{"formula": "hydrogenated amorphous silicon carbon nitride (SiCN:H) with 21 at.% H (model composition Si46N32C26H28)", "case": "reaction Si-H + HCl → Si-Cl + H2 of one molecule with one Si-H bond, for one representative 1.5 Å bond, attacked Si with Si–H 1.50 Å and Si–C 1.78, 1.82 and 1.97 Å, leaving H bonded to 1 Si", "xc": "r²SCAN+rVV10", "remark": "not checked against measurements; the glass is a bond-switching model; this glass's gap and easiest reactions may be those of defects", "pre-reactive complex energy relative to the separated reactants (free molecule and empty glass) [eV]": -0.54}
{"formula": "B-doped silica glass with B/Si = 4/15 (simulated as Si30B8O72)", "case": "reaction B-O + HCl → B-Cl + H-O of one molecule with one B-O bond, for one 1.37 Å B–O bond selected for low product energy, attacked B coordinated by 3 O, leaving O by 2 B, B–O–B angle 130°", "xc": "PBE0-D3(BJ) on r²SCAN+rVV10 geometries", "remark": "not checked against measurements; the glass is a bond-switching model", "pre-reactive complex energy relative to the separated reactants (free molecule and empty glass) [eV]": -0.43}
{"formula": "a-CaMgSi2O6", "case": "reaction Si-O + NH3 → Si-NH2 + H-O of one molecule with one Si-O bond, for cleavage of one 1.7 Å bond selected for a low transition-state energy, where the attacked Si has 5 O neighbors and the departing O has 2 Si neighbors, with an Si–O–Si angle of 126°", "xc": "r²SCAN on r²SCAN+rVV10 geometries", "remark": "not checked against measurements; a learned potential made the glass; other bonds change too; the search is unsure in glasses with a metal", "pre-reactive complex energy relative to the separated reactants (free molecule and empty glass) [eV]": 0.74}
{"formula": "a-Ta3N5", "case": "reaction Ta-N + H2 → Ta-H + H-N of one molecule with one Ta-N bond, one 2.2 Å bond, chosen for its low-lying saddle point, between the attacked Ta (bonded to 6 N) and the leaving N (bonded to 4 Ta, at 96°, 98° and 160° to the bond)", "xc": "PBE0-D3(BJ) on r²SCAN+rVV10 geometries", "remark": "not checked against measurements; a learned potential made the glass; the search is unsure in glasses with a metal", "pre-reactive complex energy relative to the separated reactants (free molecule and empty glass) [eV]": 0.26}
{"formula": "H-containing amorphous SiBCN (8 at.% H, simulated as Si28B24N54C8H10)", "case": "reaction B-N + CH3OH → B-OCH3 + H-N of one molecule with one B-N bond, for one 1.44 Å bond taken as typical, between an attacked B with 2 N and 1 C nearest neighbours and a leaving N with 2 B and 1 Si at 117° and 121° to the bond", "xc": "rev-vdW-DF2 on r²SCAN+rVV10 geometries", "remark": "not checked against measurements; the glass is a bond-switching model; other bonds change too; this glass's gap and easiest reactions may be those of defects; counted from a lower form of the glass", "pre-reactive complex energy relative to the separated reactants (free molecule and empty glass) [eV]": -0.55}
{"formula": "a-Al2SiO5", "case": "reaction Al-O + HBr → Al-Br + H-O of one molecule with one Al-O bond, attack at the Al of one AlO4 unit, 1.81 Å bond taken as typical, leaving O shared by 3 Al at 110° and 115° to this bond", "xc": "PBE0-D3(BJ) on r²SCAN+rVV10 geometries", "remark": "not checked against measurements; a learned potential made the glass; the search is unsure in glasses with a metal", "pre-reactive complex energy relative to the separated reactants (free molecule and empty glass) [eV]": 1.69}
{"formula": "amorphous SrTiO3", "case": "reaction Sr-O + NH3 → Sr-NH2 + H-O of one molecule with one Sr-O bond, at one 2.5 Å bond picked as typical, with the attacked Sr bonded to 8 O, and the leaving O to 1 Ti and 4 Sr at angles of 87°, 95°, 104° and 105° to the bond", "xc": "PBE0-D3(BJ) on r²SCAN+rVV10 geometries", "remark": "not checked against measurements; a learned potential made the glass; other bonds change too; the search is unsure in glasses with a metal", "pre-reactive complex energy relative to the separated reactants (free molecule and empty glass) [eV]": 0.26}
{"formula": "amorphous La2Si2O7", "case": "reaction Si-O + NH3 → Si-NH2 + H-O of one molecule with one Si-O bond, at one 1.62 Å bond picked for a low transition state, with the attacked Si bonded to 4 O, and the leaving O to 1 Si and 2 La at angles of 85° and 125° to the bond", "xc": "PBE0-D3(BJ) on r²SCAN+rVV10 geometries", "remark": "not checked against measurements; a learned potential made the glass; other bonds change too; the search is unsure in glasses with a metal", "pre-reactive complex energy relative to the separated reactants (free molecule and empty glass) [eV]": -1.13}
{"formula": "amorphous Si44O66 cell representing SiOₓ at x = 1.5", "case": "reaction Si-O + HCl → Si-Cl + H-O of one molecule with one Si-O bond, site selected as typical, Si–O distance 1.63 Å, first shell of 4 O for the attacked Si and 2 Si for the leaving O, Si–O–Si = 156°", "xc": "r²SCAN+rVV10", "remark": "not checked against measurements; the glass is a bond-switching model", "pre-reactive complex energy relative to the separated reactants (free molecule and empty glass) [eV]": -0.14}
{"formula": "non-crystalline SiC hydrogenated to 42 at.% H (cell formula Si40C44H60)", "case": "reaction Si-C + HBr → Si-Br + H-C of one molecule with one Si-C bond, one 1.9 Å bond, chosen for its low-lying saddle point, between the attacked Si (bonded to 4 C) and the leaving C (bonded to 4 Si, at 84°, 104° and 136° to the bond)", "xc": "rev-vdW-DF2 on r²SCAN+rVV10 geometries", "remark": "not checked against measurements; the glass is a bond-switching model; the molecule is no longer intact at the start", "pre-reactive complex energy relative to the separated reactants (free molecule and empty glass) [eV]": -0.01}
{"formula": "a-WO3", "case": "reaction W-O + NH3 → W-NH2 + H-O of one molecule with one W-O bond, typical W–O site, d = 1.69 Å, attacked W coordinated by 6 O, leaving O coordinated by 1 W", "xc": "r²SCAN on r²SCAN+rVV10 geometries", "remark": "not checked against measurements; a learned potential made the glass; other bonds change too; its cells are open ones, with large voids; the search is unsure in glasses with a metal", "pre-reactive complex energy relative to the separated reactants (free molecule and empty glass) [eV]": -1.14}
{"formula": "amorphous Nb2O5", "case": "reaction Nb-O + H2 → Nb-H + H-O of one molecule with one Nb-O bond, at one 1.88 Å bond picked for a low transition state and for a low product, with the attacked Nb bonded to 5 O, and the leaving O to 2 Nb at an angle of 99° to the bond", "xc": "r²SCAN on r²SCAN+rVV10 geometries", "remark": "not checked against measurements; a learned potential made the glass; the search is unsure in glasses with a metal", "pre-reactive complex energy relative to the separated reactants (free molecule and empty glass) [eV]": 0.59}